Task: estimate the r²SCAN result for Na7ZnAlSi3O12 (space group P1).
Answer: net magnetization 0.00 μ_B/atom

Task: estimate the r²SCAN+rVV10 result for the (21-34) surface of SrCaTeSe (space group R3m).
Answer: surface energy σ 0.70 J/m^2

Task: estimate the HSE result for NiMg4Cu4O9 (space group Cm, No. 8).
Answer: calculated min. direct gap 3.40 eV, mass density 5.29 g/cm^3 and ΔE vs. competing phases 28 meV atom⁻¹

Task: estimate the G₀W₀@r²SCAN result for WMg3N4 (space group Pmc21, No. 26).
Answer: calculated Eg^QP (G₀W₀) 5.04 eV

Q: What does HSE give for ThCa26C27Se9 (space group P3m1, No. 156)?
A: The E_form is -0.62 eV/atom.

Q: What does r²SCAN give for chalcopyrite zinc silicon nitride?
A: The E_form is -0.96 eV/atom.

Q: What does r²SCAN give for Cu11La12Sb16 (space group P-4, No. 81) (elements: metals)?
A: The minimum anti-site pair energy is 2.85 eV.

Q: What does HSE give for GaCa2PN4 (space group I-4, No. 82)?
A: The calculated min. direct gap is 5.33 eV, the bandgap calculated with spin–orbit coupling (SOC) is 5.03 eV, the mass density is 3.96 g/cm^3 and the ΔE vs. competing phases is 84 meV atom⁻¹.

Task: estimate the DD-r²SCANH with spin-orbit coupling result for SnBeAg2O4 (space group I-4, No. 82).
Answer: smallest vertical gap relative to the band gap Eg, both from DD-r2SCANH 0.20 eV

Q: What does r²SCAN give for Ni9Pt (space group I4/mmm)?
A: The E_form is 0.14 eV/atom.
In experiments on Pt0.1Ni0.9 (alloy, Fm-3m), the formation enthalpy is -2.72 kJ/mol (298 K, solid solution, from solid Pt and Ni).

Task: estimate the r²SCAN result for Ba2Al9 (space group R-3c).
Answer: E_form -0.17 eV/atom

Q: What does r²SCAN+rVV10 give for Ga6AuBr6Cl5 (space group P1, No. 1)?
A: The mass density is 4.02 g/cm^3, the ΔE vs. competing phases is 47 meV atom⁻¹ and the cohesive energy is 2.98 eV/atom.

Q: What does r²SCAN+U+rVV10 give for Cu3Si4O10(OH)2 (space group P-1)?
A: The cell volume per atom is 10.6 A^3/atom.

Task: estimate the r²SCAN+U result for pyroxmangite (manganese(II) metasilicate) (remark: the magnetic order is undecided).
Answer: largest atomic magnetic moment 4.26 μ_B, μ0M 0.00 T and E(lowest non-FM order) − E(FM) -7 meV per magnetic atom

Q: What does r²SCAN give for Al25Ti3 (space group R-3m, No. 166)?
A: The rigidity modulus is 56 GPa and the Young's modulus (Y) is 143 GPa.

Task: estimate the r²SCAN result for Ba3O4 (space group P4/nmm, No. 129).
Answer: calculated energy gap 1.96 eV